PBEsol+DMFT at 600 K with a fixed double counting run on monoclinic Al4Ga2Ru9Fe2Ta [No. 12], double counting: fixed, bands: pbesol, kelvin: 600 (remark: with mostly assumed scattering) finished: DMFT power factor in the paramagnetic state at 600 K = 11.0 μW/(cm K²), paramagnetic DMFT electronic thermal conductivity at 600 K = 9.9 W/(m·K)